Simulation summary

We ran DFT (PBEsol) on As substituting for O (site 1 of 4) in CdZn3O4 (P21) (1 in 16) and found that its net magnetic moment of the simulation cell (spin only) is 1.074 Bohr magnetons and its maximum local spin moment is 0.282 Bohr magnetons. We ran DFT (PBEsol) on a neutral arsenic vacancy in InAl3As2Sb2 (Cmm2) (calculated in a cell of 32 atoms) (remark: doubtful: the moment doesn't fit the electron count, so bands are partly filled on this k-mesh) and found that its net magnetic moment of the simulation cell (spin only) is 0.552 Bohr magnetons and its maximum local spin moment is 0.047 Bohr magnetons. We ran DFT-LDA on a neutral Si vacancy in BaSrSi (F-43m) (24-atom cell) and found that its net magnetic moment of the simulation cell (spin only) is 0.000 Bohr magnetons and its maximum local spin moment is 0.000 Bohr magnetons. When a neutral calcium vacancy (site 5 of 5) in Ca5MnP4 (Cm) (calculated in a cell of 30 atoms) is calculated with optB86b-vdW+U (remark: not the ground state), the net magnetic moment of the simulation cell (spin only) is 13 Bohr magnetons and the maximum local spin moment is 4.418 Bohr magnetons. When a neutral F interstitial in NaFeAlH6 (P312) (72-atom cell) is calculated with r2SCAN+rVV10, the net magnetic moment of the simulation cell (spin only) is 1 Bohr magnetons. When selenium at the iodine position in a sheet of SrHI (1 in every 8 substituted) is calculated with r2SCAN meta-GGA, the net magnetic moment of the simulation cell (spin only) is 1 Bohr magnetons. We ran r2SCAN+rVV10 on scandium at the yttrium position in GdFeO3-type YTiO3 (1 in every 8 substituted) and found that its net magnetic moment of the simulation cell (spin only) is 8 Bohr magnetons and its maximum local spin moment is 0.709 Bohr magnetons. When Te substituting for As in a sheet of AsP3 (1 in 12) is calculated with TASK, the net magnetic moment of the simulation cell (spin only) is 1 Bohr magnetons and the maximum local spin moment is 0.314 Bohr magnetons.